With DFT (PBEsol), we obtain for AgPbTeF [P4/nmm] a low-frequency dielectric constant of 62.7.
With rev-vdW-DF2, we obtain for SrZrPd2 [P4/mmm] (biaxial ε_∥ = -1%, (001) plane) a lowest Γ-point phonon frequency excluding acoustic modes (imaginary reported as negative) of 68.86 cm⁻¹.
With DFT (PBEsol), we obtain for Ni3S [Cmcm] (+3% biaxial strain in the (001) plane) a mean atomic volume of 11.3 Å³/atom.
Calculations on AcInTe2 [P21/m] with DFT-LDA yield a calculated electronic band gap of 1.25 eV.
Calculations on Lu2Ga2P2SbAs [P2] with r2SCAN meta-GGA yield a lowest Γ-point phonon frequency excluding acoustic modes (imaginary reported as negative) of 34.05 cm⁻¹.
With DFT (PBEsol), we obtain for NiRhCu8 [P2/m] a N(E) within ~0.2 eV of E_F of 0.547 states/eV per atom.
With HSE03, we obtain for cristobalite-type boron orthophosphate (at a pressure of 4 GPa) a calculated smallest direct gap of 9.906 eV.
Calculations on Rb3GaF6 [P-1] with r2SCAN meta-GGA yield a low-frequency dielectric constant of 6.5.
With PET-OMat-S (machine-learned potential), we obtain for In5AlP3As3 [P3m1] a formation energy from the elements of -0.26 eV per atom.
With HSE06 hybrid DFT, we obtain for wurtzite cadmium monosulfide [P63mc] a calculated smallest direct gap of 2.208 eV. In the lab, it shows a band gap of 2.4 eV (bulk).
Calculations on RbBeCl3 [Cmc21] with DFT-LDA yield a CBM effective mass of 0.43 m₀.
Calculations on WCrN [P4/nmm] with HSE12s yield a N(E) within ~0.2 eV of E_F of 0.323 states/eV per atom, an arithmetic mean of the Voigt and Reuss shear moduli of 194.4 GPa, a VRH-averaged elastic modulus E of 497.1 GPa, a C11 of 702.5 GPa, a C12 of 340.5 GPa and a C13 of 175.1 GPa.
With HSE06 hybrid DFT, we obtain for Ta2CN [P3m1] (biaxial ε_∥ = -3%, (0001) plane) (remark: without LO-TO splitting) a highest phonon wavenumber at q = 0 (without LO–TO splitting) of 730 cm⁻¹.
With r2SCAN+D3(BJ), we obtain for GaAlTeS [P3m1] an a-axis lattice constant of 3.839 angstrom, a c of 8.156 angstrom, a mass density of 4.089 g/cc, an average nearest-neighbour interatomic distance of 2.459 angstrom and a Te–neighbour distance averaged over the 3 closest atoms of 2.603 angstrom.
Calculations on alpha-elemental tin (biaxial ε_∥ = -2.4%, (001) plane) with DFT (PBEsol) yield a N(E) within ~0.2 eV of E_F of 0.067 states/eV per atom, an E(ε) − E(0) of 8.540 meV atom⁻¹ and a direction-averaged in-plane stress σ_ip (positive for tension) of -1.559 GPa.
With SCAN+rVV10, we obtain for InGa3Te3S [P3m1] a CBM effective mass of 0.29 m₀.